DFT results

ZrPtIn (P6_3/mmc); r2SCAN; theoretical band gap E_g: 0.0 eV
ordered Mg0.4Cd0.6S (Imm2), +1% biaxial strain in the (100) plane; HSE06; theoretical band gap E_g: 2.7 eV
Y2ScAlO6 (C2/m); DD-r2SCANH; theoretical band gap E_g: 6.9 eV
SiO2 (P6322), +0.8% uniaxial strain along [0001]; HSE06; theoretical band gap E_g: 7.3 eV; vs experimental value: unstrained SiO2 (phase not stated): band gap 9.0 eV (indirect)
CaCdOS (P6_3mc), on the lattice of CaCdOSe; PBEsol; theoretical band gap E_g: 1.6 eV
Al3N2As (P3m1), on the lattice of Ga3N2As; r2SCAN; theoretical band gap E_g: 0.0 eV
Sc2NiPtSb2 (P-4m2); mBJ (remark: doubtful: the gap is so narrow that the bands may be crossed or inverted); theoretical band gap E_g: 0.1 eV
ordered Cu2Al0.5Ga0.5S3 (Cm), -1.2% biaxial strain in the (001) plane; HISS; theoretical band gap E_g: 0.0 eV
CaSeO4 (Pmn2_1); HSE06; theoretical band gap E_g: 5.9 eV
SrBi2HfO6 (R3), at 4 GPa; r2SCANh; theoretical band gap E_g: 4.1 eV
TaGe (P-6m2); HSE06; theoretical band gap E_g: 0.0 eV
ordered Sn0.4Ge0.6Se0.4Te0.6 (R3m); HSE06; theoretical band gap E_g: 0.4 eV
K2TlPO4 (Imm2); HSE06; theoretical band gap E_g: 5.1 eV
Sc2HfIr3 (P2/m); r2SCAN; theoretical band gap E_g: 0.0 eV
ZnLuNO (Pmma); LDA; theoretical band gap E_g: 0.9 eV
Ti4CoIrAl4 (P-1); PBEsol (remark: doubtful: it relaxed to a cell whose proportions differ from the given one's by over 8%); theoretical band gap E_g: 0.0 eV
InGaS2Se (Cmc2_1), -1.5% uniaxial strain along [010]; HSE06+D3(BJ); theoretical band gap E_g: 2.4 eV
Zr2MoRh (P4/mmm), on the lattice of Zr2MoAg; HSE06; theoretical band gap E_g: 0.0 eV
Hf2Zn3Ga (Pmm2); HSE06; theoretical band gap E_g: 0.0 eV
V2SiMoC4 (P3m1), -1.5% biaxial strain in the (0001) plane; HSE06; theoretical band gap E_g: 0.0 eV
antifluorite Li2Te (Fm-3m); DSH; theoretical band gap E_g: 3.7 eV
AgC2S2O6F6 (P-1); HSEsol; theoretical band gap E_g: 0.0 eV
ordered Ga0.75Al0.25Sb (Pm); HSE06; theoretical band gap E_g: 0.8 eV
Ga3Al2PAs4 (R3m), -0.8% uniaxial strain along [11-20]; HSE06; theoretical band gap E_g: 1.9 eV